{"compound": "reduced-density amorphous InGaZnO4 (ρ = 4.75 g cm⁻³)", "system": "O atom (bonded to 2 In and 2 Zn; 3.20 Å from the defect) at interstitial H (charge -1; as a hydroxyl; nearest metals Zn at 2.5 Å, In at 2.6 Å, Zn at 2.6 Å, In at 3.0 Å and Zn at 3.0 Å)", "method": "LAK on r²SCAN geometries", "remark": "such values missed their lab check; a learned potential made the glass; it may ionize in a larger cell; metals trap two of the electrons, and in HSE06 such forms are almost never as stable as charge +1", "C_Q(¹⁷O) [MHz]": 2.76}